Simulation summary

1. Zn2In2Se5 in C2: r2SCAN+rVV10 ρ_calc 5.39 g/cm³, decomposition energy (negative if stable) 3 meV atom⁻¹, cohesive energy 3.22 eV/atom
2. RuTa2O7 in P2_1/c: r2SCAN+rVV10 ΔEf -2.54 eV/atom
3. SrInO2(NO2) in P-1: DFT (r2SCAN) calculated smallest valence-to-conduction band separation at the same k-point 2.31 eV
4. Ca3Zn2S5 in Pmn21: DFT (r2SCAN) calculated E_gap 2.54 eV
5. Mg3Si4(BF4)6F16 in C2: DFT (r2SCAN) ΔEf -3.32 eV/atom
6. BaSO4 in Cmcm, (021) surface: DFT (r2SCAN) (remark: perhaps lowered by a distortion) surface energy γ 0.34 J/m2
7. BiRuO3(OH)2 in Cc: DFT (r2SCAN) maximum magnetic moment on an individual atom 1.30 μ_B, magnetization 0.00 T, E(lowest non-FM order) − E(FM) -144.7 meV per magnetic atom
8. CuNbO3 in C2/m: vdW-DF-cx net magnetic moment μ 0.00 μB per atom
9. HfSnSe4 in C2/m: the learned potential PET-MAD, at its own relaxed structure and not DFT's MLIP-relaxed volume 26.21 A^3/atom, MLIP formation energy (MLIP-relaxed structures) -0.728 eV/atom, energy relative to competing phases from a machine-learning potential at its own optimized geometries 253 meV atom⁻¹
10. MgNi4S5 in P-6m2: r2SCAN+rVV10 mean atomic volume 14.5 A^3/atom
11. Ta3CoB3 in Cmcm, (001) surface: DFT (r2SCAN) surface energy γ 3.57 J/m2
12. Y5C3P in Cm: DFT (r2SCAN) calculated E_gap 0.00 eV